HSE06 run on AlN (wurtzite), Mg content 16.7% and V content 8.33% of cation sites, relaxed lattice parameters and positions (zero stress), one Al₃₆Mg₈V₄N₄₈ SQS, no configurational averaging (remark: not checked against measurements) finished: lattice parameter a = 3.154 Å, c lattice parameter = 5.003 Å
a mean-field microkinetic model on optB88-vdW//rev-vdW-DF2 (worse than guessing on published processes) run on thermal ALD of RuSi on Ru/Si-terminated CsCl-type RuSi(110) from Ru(chd)(CO)3, then SiH2Cl2, doses: 10 Pa for 2 s then 100 Pa for 10 s, with 5 s purges, chd: 1,3-cyclohexadiene (remark: this model missed its lab check; growth from the precursor alone may be false; the model has no sink for the precursor's carbon, so any that stays limits growth; some by-products' volatility is assumed; unlimited, CVD-like growth from an endless supply of gas, off the film's composition, with solid C favoured) finished: net growth per cycle (GPC) of Ru at 400 °C = 5.0 atoms/nm², net growth per cycle (GPC) of Si at 400 °C = 7.4 atoms/nm²
HSE06 ΔSCF on r2SCAN+rVV10 geometries run on dimerized Si(100) (2×1) fully covered by OH/H pairs, one per dimer, with the OH groups in line along one side of the row, surface Si atom (bonded to O and 2 Si, and to O of the adsorbate; 1.4 Å below the adsorbate-free surface's top heavy atom) beside reacted HCOOH (inserted into a surface Si-Si bond), adsorbed at a surface density of 0.85 × 10¹⁴ per cm² (remark: other products may be lower) finished: Si 2p3/2 core-electron binding energy (CEBE) from the adsorbate-free substrate's vacuum level on a scale anchored to one measured line = 105.34 eV, binding energy offset of the silicon 2p3/2 photoemission peak from the substrate's own peak = 1.65 eV
ωB97M-V//ωB97X-D3(BJ) run on gas-phase dissociation TiCpBr3 → TiCpBr2 + Br (remark: not checked against measurements) finished: bond dissociation energy at 0 K = 2.64 eV
PBEsol run on NiSi₂ [Fm3̄m, cubic], nitrogen substitutional on silicon (remark: not checked against measurements) finished: triply degenerate eigenvalue of the elastic dipole tensor (> 0 for dilatation of the crystal) = -8.0 eV
r²SCAN run on one additional Na atom in an amorphous SiOₓ network with x = 1.5, EF = Eg/2 above the VBM (remark: not checked against measurements; the glass is a bond-switching model) finished: preferred charge state = 1 e
scalar-relativistic CCSD(T) run on an isolated pair of neutral Nb atoms, lowest electronic state found, relative to the separate atoms (remark: not checked against measurements) finished: interatomic potential energy U(r) at r = 1.8 Å = -3.454 eV, interatomic potential energy U(r) at r = 2 Å = -4.826 eV
HSE06 run on zinc-blende ZnSe, interstitial molybdenum atom (remark: a lower state may be missing; less sure for a partly filled d or f shell; the host's gap may be too narrow; this method missed its lab check) finished: transition level ε(3+/2+) measured from the VBM = 0.57 eV, transition level ε(3+/2+) measured down from the CBM = 1.85 eV, transition level ε(2+/+) measured from the VBM = 1.36 eV, transition level ε(2+/+) measured down from the CBM = 1.06 eV, transition level ε(+/0) measured from the VBM = 2.17 eV, transition level ε(+/0) measured down from the CBM = 0.25 eV